Simulation summary

Nb2C [Pnnm] by r2SCAN meta-GGA => reflectance at a wavelength of 450 nm 48 %, reflectance at a wavelength of 550 nm 51 %, reflectance at a wavelength of 633 nm 51 %, reflectance at a wavelength of 650 nm 52 %
Rb2LiPa2Se6 [C2/m] by r²SCAN+rVV10 shifted to the HSE06 gap => computed absorption onset energy minus bandgap 0.04 eV, direct-transition absorption onset at α = 10 × 10⁴ cm⁻¹ 1.08 eV, direct absorption coefficient at 589 nm 0.51 per μm, limiting efficiency of a 0.5-micrometre-thick solar cell based on the direct absorption spectrum 23.3 %
Zr4RhGe [I422] by r2SCAN meta-GGA => density of electronic states at ε_F 0.81 per eV per atom
LaAgZn [Imm2] by r2SCAN meta-GGA => elastic stiffness constant C11 113 GPa, elastic stiffness constant C12 41.0 GPa, elastic stiffness constant C13 53.9 GPa, elastic stiffness constant C22 72.6 GPa, elastic stiffness constant C23 49.5 GPa, elastic stiffness constant C33 79.4 GPa
BaSiP2 [I-42d] by r²SCAN+SOC => spin splitting ΔE_VB 0.00 meV, α (VB spin splitting) 0.05 eV Å, conduction band spin-splitting energy 0.00 meV
Nb7Rh [R-3m] by r2SCAN meta-GGA => maximum ρλ over the transport axes 9.08 ×10⁻¹⁶ Ω m²
Ta4MnGe [P4/mcc] by r2SCAN meta-GGA => average Ta Bader charge 0.59 e, average Mn Bader charge -1.08 e, average Ge Bader charge -1.29 e
CsNiPaSe3 [P21/m] by r²SCAN+rVV10 => absolute value of the nuclear quadrupole coupling constant of nickel 18.5 MHz, highest nuclear quadrupole resonance frequency of nickel 10.3 MHz